{"compound": "Ag2GaSr", "space_group": "R-3m", "method": "rSCAN", "DOS near E_F (about ±0.2 eV) [states/eV per atom]": 0.464, "Fermi-surface average of v_F [10⁵ m/s]": 7.255}